Computed values

Calculations on neutral oxygen at an interstitial site in SnRh₄Mg₂Ge (P4/mmm, no. 123) (32-atom supercell) with OFR2 yield a DOS near E_F (about ±0.4 eV) of 0.342 states/eV per atom.
With HSE, we obtain for Mg₅CaSe₆ (010) (C2/m, no. 12) (5.9 Å thick film) a theoretical band gap of 0.64 eV.
With HSEsol, we obtain for NbFeSe2 (P21/c) a largest local spin magnetic moment μ_spin of 2.921 μB.
With HSE, we obtain for B1 TmSb a total magnetic moment per atom of 0.76 Bohr magnetons per atom.
Calculations on TaNbAu4 (Cmmm) with r²SCAN yield an isotropic aggregate V_S of 2.008 km s⁻¹ and an elastic-constant Debye temperature T_D of 260.5 K.
With HISS, we obtain for GaNi₂Sc₃ (110) (P4/mmm, no. 123) (11.2 Å thick film) (remark: doubtful: it includes the strain energy of another functional's geometry) a surface energy γ of 1.37 J m-2.
With WC, we obtain for Rh₃Ru (100) (I4/mmm, no. 139) (3.8 Å thick film) a work function of 5.12 eV.
With GGA-PBEsol, we obtain for ZnNb₄Ti₄ (I4/mmm, no. 139) a lowest zone-centre optic mode frequency (negative when imaginary) of 98.66 1/cm.
With rVV10, we obtain for substitutional chromium on the molybdenum site in MoWTi₂Te₈ (Pmm2, no. 25) (1 out of 4) a DOS near E_F (about ±0.4 eV) of 0.724 states/eV per atom, a spin polarization near E_F of -1.23 %, a net magnetic moment of the simulation cell (spin only) of 2.894 μB and a largest local spin magnetic moment μ_spin of 2.482 μB.
Calculations on FeRuZrSc (F4̄3m, no. 216) with HSE03 yield a theoretical band gap of 0.00 eV.
Calculations on MgSrGe (001) (Pnma, no. 62) (4.2 Å thick film) with HSE yield a surface energy γ of 0.62 J m-2.
Calculations on the (11-20) surface of CoPt2Cu (R3m) (6.7 Å film) with PET-OMat-S (machine-learned potential) yield a surface energy γ of 2.07 J m-2.
Calculations on CuRb₂Cl₂Br₂ (110) (Cmce, no. 64) (9.8 Å thick film) with LDA+U (remark: doubtful: it includes the strain energy of another functional's geometry) yield a surface energy γ of 0.24 J m-2.
Calculations on AlGaPd₂Mg₄ (P6̄m2, no. 187) with GGA-PBEsol yield a lowest zone-centre optic mode frequency (negative when imaginary) of 82.06 1/cm.
Calculations on 2H-SnS2 (P-3m1) with r²SCAN yield a theoretical largest spacing between adjacent energy levels near the Fermi level of 1.753 eV and a theoretical energy of the lowest unoccupied state relative to the highest occupied state of 1.753 eV. Experimentally, it has a band gap of 2.22 eV (hexagonal, 300 K).
With PET-OMat-S (machine-learned potential), we obtain for FeCrMn₂Mo₂ (C2/m, no. 12) an atomic volume of 12.5 Å³/atom.